Q: What does r2SCAN give for YHf2B6(10-12) surface (P6/mmm, no. 191)?
A: The work function is 3.69 eV.

Q: What does r2SCAN give for the (100) surface of La4Sn5Si2 (P2/m)?
A: The work function is 4.15 eV.

Task: estimate the r2SCAN result for CoPdP(001) surface (P4/nmm, no. 129) (no spin).
Answer: work function 4.03 eV

Q: What does r²SCAN+rVV10 give for Ti3N2(11-26) surface (R-3c, no. 167)?
A: The work function is 3.29 eV.

Task: estimate the r²SCAN+rVV10 result for Pb6Se5(021) surface (C2/m, no. 12).
Answer: work function 3.52 eV

Task: estimate the r2SCAN result for NdPt3Al2(11-21) surface (P6/mmm, no. 191).
Answer: work function 4.16 eV

Q: What does r²SCAN+rVV10 give for NaAu2Sb2(40-1) surface (C2/m, no. 12)?
A: The work function is 4.22 eV.

Q: What does PBEsol give for CaMoO3(210) surface (Pnma, no. 62)?
A: The work function is 3.75 eV.

Task: estimate the r2SCAN result for the (023) surface of Ti4AlN2 (Cmcm).
Answer: work function 3.61 eV

Task: estimate the r2SCAN result for CaCr4C4(130) surface (I4/m, no. 87).
Answer: work function 3.57 eV

Q: What does r2SCAN give for Hf3S(021) surface (Cmcm, no. 63)?
A: The work function is 3.39 eV.

Task: estimate the PBEsol result for Tc5Si3(111) surface (I4/mcm, no. 140).
Answer: work function 4.70 eV